DFT results

Crystal, Space group, System, Theory, Remark, Surface formation energy [J/m²]
gallium aluminum nitride GaAl2N3, "P31m, No. 157", "(10-10) surface plane, 9.4 Å thick", PBEsol, -, 2.16
Ru3RhPt2 intermetallic, "P3m1, No. 156", "(11-20) surface plane, 8.1 Å thick", HSE06, doubtful: it includes the strain energy of another functional's geometry, 2.96
lithium barium strontium antimonide Li2BaSrSb2, "P-3m1, No. 164", "(11-20) surface plane, 9.7 Å thick", HISS, doubtful: it includes the strain energy of another functional's geometry, 0.61
Hf2NbAl, Cmcm, "(010) surface, 14.8 Å film", r2SCAN+SOC, doubtful: it includes the strain energy of another functional's geometry, 2.20
Pb2CdTe3, Immm, "(001) surface, 13.2 Å film", r2SCAN+rVV10, -, 0.46
Sc5Zn4Al, P4/mmm, "(101) surface, 6.5 Å film", PET-OMat-S (machine-learned potential), -, 1.36
hafnium niobium titanium oxide HfNb2TiO8, "Cmm2, No. 35", "(010) surface plane, 10.1 Å thick", r2SCAN+D3(BJ), doubtful: it includes the strain energy of another functional's geometry, 1.10
FeAl intermetallic, "Imma, No. 74", "(010) surface plane, 8.0 Å thick", PBEsol, -, 2.30
Pd7Cu4In intermetallic, "P-1, No. 2", "(001) surface plane, 19.8 Å thick", optPBE-vdW, doubtful: it includes the strain energy of another functional's geometry, 1.42
Ag2NiGaF8, Cmmm, "(010) surface, 7.4 Å film", r2SCAN, -, 0.19
cesium rubidium lanthanum oxide CsRbLa2O4, "P-6m2, No. 187", "(11-20) surface plane, 3.7 Å thick", PBEsol, -, 0.50
titanium vanadium oxide TiVO4, "C2221, No. 20", "(110) surface plane, 4.6 Å thick", r2SCAN, -, 0.63
Sc5Cu4Al intermetallic, "P4/mmm, No. 123", "(110) surface plane, 9.1 Å thick", PET-MAD-S 1.6 (machine-learned potential), -, 1.44
Ba8Ca intermetallic, "I4/mmm, No. 139", "(001) surface plane, 9.4 Å thick", PBEsol, -, 0.38
Mo2CoNi, I4/mmm, "(100) surface, 3.7 Å film", r2SCAN, -, 2.79
lithium bismuth antimonide Li9BiSb2, "Immm, No. 71", "(001) surface plane, 6.9 Å thick", PET-MAD-S 1.6 (machine-learned potential), -, 0.61
lithium oxide Li2O, "Pnma, No. 62", "(001) surface plane, 11.7 Å thick", rigid-ion Morse (force field), -, 0.84
rubidium strontium tin telluride Rb2SrSnTe4, "I-42m, No. 121", "(001) surface plane, 11.9 Å thick", PBEsol+D3(BJ), doubtful: it includes the strain energy of another functional's geometry, 0.69
YWO4, Cmmm, "(010) surface, 6.9 Å film", PBEsol, -, 0.60
ScAuAg intermetallic, "P4/nmm, No. 129", "(100) surface plane, 8.8 Å thick", HSE06, doubtful: it includes the strain energy of another functional's geometry, 1.59
Ca3Mg2In3 intermetallic, "Immm, No. 71", "(010) surface plane, 4.9 Å thick", r2SCAN+D3(BJ)-ATM, doubtful: it includes the strain energy of another functional's geometry, 0.61
AgCu8, R-3, "(10-11) surface, 3.8 Å film", r2SCAN, -, 1.81
barium titanium oxide BaTiO3, "C2/c, No. 15", "(110) surface plane, 15.1 Å thick", optPBE-vdW, doubtful: it includes the strain energy of another functional's geometry, 0.57
Sc4RuPd3 intermetallic, "P4/mmm, No. 123", "(110) surface plane, 4.5 Å thick", SevenNet-0 (machine-learned potential), -, 1.08
(110) Ni3Te2Se4 surface, "C2/m, No. 12", 3.6 Å thick, r2SCAN, -, 0.50
TaRh2 intermetallic, "Cmmm, No. 65", "(010) surface plane, 11.9 Å thick", PET-OMat-S (machine-learned potential), -, 2.63
(001) K2MgH3F surface, "Immm, No. 71", 13.3 Å thick, PBEsol, -, 0.14
(010) In3Se2S2 surface, "C2/m, No. 12", 9.6 Å thick, r2SCAN, -, 0.39
hafnium iridium silicide Hf2IrSi2, "Immm, No. 71", "(100) surface plane, 3.8 Å thick", TM, doubtful: it includes the strain energy of another functional's geometry, 2.85
(010) Cu2ZnSiSSe3 surface, "Cm, No. 8", 3.8 Å thick, LDA, doubtful: it includes the strain energy of another functional's geometry, 0.61
TaRh4Al5 intermetallic, "P4/mmm, No. 123", "(110) surface plane, 6.2 Å thick", PBEsol, -, 2.19
(110) ordered MgS0.5Te0.5 surface, "I-42d, No. 122", 6.4 Å thick, PBEsol, -, 0.49